Computed values

r²SCAN+rVV10 predicts that an inhibitor layer of (dimethylamino)dimethyl(octyl)silane (bound by SiMe2(nOct)(NMe2) → SiC12H28N* + ½ H2) on bare TiN(100) (1.78 nm² cell) (remark: this method missed its lab check on layers' densities and losses; this layer may not form) has a differential reaction energy per molecule between coverages of 0 and 0.6 nm⁻² of -1.24 eV.
transition-state theory on rev-vdW-DF2//r²SCAN+rVV10 predicts that the reaction O-[C3H9Si]* + SiH(NMe2)3 → O-SiH(NMe2)2* + [C3H9Si]NMe2 (SiH(NMe2)3 = tris(dimethylamino)silane) at a full inhibitor layer of (dimethylamino)trimethylsilane (bound by SiMe3(NMe2) + H* → SiC3H9* + C2H7N; 0.7 per nm²) on methylated a-SiO2 representing SiOCH, with surface densities of 2.8 nm⁻² for Si-CH3 and 1.4 nm⁻² for OH (1.45 nm² cell, gas at 10 Pa) (remark: not checked against measurements; from a constrained structure, not a true saddle; one patch of a glass that a learned potential made; the slab may have a lower form; with estimated vibrations) has a log10 of the net rate per site in s⁻¹ at 150 °C, for this reaction in the absence of competing ones of -19.4, a log10 of the net rate per site in s⁻¹ at 250 °C, for this reaction in the absence of competing ones of -16.3 and a log10 of the net rate per site in s⁻¹ at 350 °C, for this reaction in the absence of competing ones of -14.2.